Simulation summary

When a Cd-for-Si substitution in orthorhombic Si2ON2 (space group No. 36) is calculated with hybrid DFT (HSE06) (remark: this charge state isn't settled), the distance from the Cd atom to its nearest neighbour, O (charge -1) is 2.00 Å, the displacement of the Cd atom from the lattice site (charge -1) is 0.34 Å, the distance from the Cd atom to its nearest neighbour, O (charge -2) is 2.03 Å, the displacement of the Cd atom from the lattice site (charge -2) is 0.29 Å, the distance from the Cd atom to its nearest neighbour, N (charge -4) is 2.18 Å and the displacement of the Cd atom from the lattice site (charge -4) is 0.80 Å.